First-principles data

- Sc3Zr (No. 187), (11-20) surface plane, 4.9 Å thick: DFT-r2SCAN work function 3.10 eV
- Ir2CuO6 (No. 136), (100) surface plane, 6.7 Å thick: HISS work function 7.60 eV